[HSE06] AlGaPBi (Cc, no. 9): enthalpy of formation = -0.27 eV per atom
[EAM (force field)] Pd3Pt3Cu2 (Immm, no. 71): Voigt–Reuss–Hill shear modulus = 60.91 GPa, Hill-averaged Young's modulus = 167.0 GPa, highest phonon frequency at q = 0 for the cell used in the calculation = 228.2 cm^-1, E_mix (ref. Pt3Cu and Pd3Cu, both P4/mmm) = 29.05 meV atom⁻¹, Poisson's ratio (Voigt–Reuss–Hill average) = 0.371, polycrystalline P-wave velocity = 4.382 km/s
[LDA] Ti2CN4 (P-3m1, no. 164): bulk modulus = 199 GPa
[r²SCAN] β-ZrSi (Cmcm), -1.2% uniaxial strain along [010]: lowest optical phonon frequency at Γ (imaginary shown as negative) = 159.4 cm^-1
[HSE06] BaAlGaO4 (P1, no. 1): mean atomic volume = 15.4 Å3/atom
[r2SCAN+D3(BJ)-ATM] Ga6PAs5 (C222, no. 21): electron band mass = 0.07 mₑ
[r²SCAN] CsHF (C2/m, no. 12), -0.75% strain applied along the [100] axis (remark: doubtful): E_strained − E_unstrained = 0.166 meV atom⁻¹, σ (uniaxial, tension positive) = -0.309 GPa
[HSE06] HfZrZnIn (I4/mmm, no. 139): calculated Eg = 0.00 eV
[optB88-vdW] LiZnBiF6 (P3, no. 143): reciprocal of the direction-averaged inverse hole effective mass = 2.290 mₑ
[M06-HF] Sc2AlN3 (C2/m, no. 12): calculated min. direct gap = 8.069 eV
[LDA] Al3AsSb2 (P6_3mc, no. 186) (remark: doubtful: it includes the strain energy of another functional's geometry): enthalpy of formation = -0.20 eV per atom
[HSE06+D3(BJ)] PtPdTe3Se (Cm, no. 8): density of electronic states g(E) within roughly 0.4 eV on either side of the Fermi level = 0.350 states/eV per atom
[rSCAN] ordered Sr0.5Ca0.5Si2 (P-3m1, no. 164) (remark: doubtful: it includes the strain energy of another functional's geometry): enthalpy of formation = -0.40 eV per atom
[PBEsol] Zr4InN2S (P-6m2, no. 187): mean atomic volume = 15.8 Å3/atom
[r²SCAN] Y2Pt2Cu (Immm, no. 71): isotropically averaged Drude plasma energy = 3.524 eV, orientationally averaged ρλ figure of merit = 20.51 10⁻¹⁶ Ω m²
[PBEsol] Ba2Y2O5 (C2/m, no. 12): lattice parameter along the a axis = 12.24 Å, lattice parameter b = 4.251 Å, cell parameter along the c axis = 7.039 Å, ρ = 5.797 g/cm3, mean nearest-neighbour distance = 2.333 Å, angle between the a and c axes of the conventional cell = 123.6 degrees
[PBEsol] NiP2O6 (C2/m, no. 12): mean nearest-neighbour distance = 1.587 Å, lattice parameter along the a axis = 9.534 Å, lattice parameter b = 2.720 Å, mean distance between the phosphorus site and the 4 closest atoms = 1.578 Å
[r2SCAN+D3(BJ)] TiSnPtS6 (R3, no. 146), -1.2% (0001) biaxial strain: out-of-plane strain normal to (0001) = 1.195 %
[r²SCAN] Ag8CuNi (Cmmm), +3% biaxial strain in the (001) plane: mean atomic volume = 16.2 Å3/atom
[GW (G0W0 from r2SCAN)] Be4HgS5 (R3m, no. 160): calculated min. direct gap = 2.280 eV
[RPA@r2SCAN] WTaS3Se (P3m1): enthalpy of formation = -0.85 eV per atom
[r2SCAN+rVV10] Ga6N5P (P31m, no. 157): mean atomic volume = 12.5 Å3/atom
[SCAN+rVV10] Nb3CrC4 (Pm-3m, no. 221): density of electronic states g(E) within roughly 0.2 eV on either side of the Fermi level = 0.285 states/eV per atom, spin polarization near EF = -4.59 %, highest spin moment of any atom = 2.412 μB
[optB88-vdW] AgAl7 (P2/m, no. 10): mean atomic volume = 16.8 Å3/atom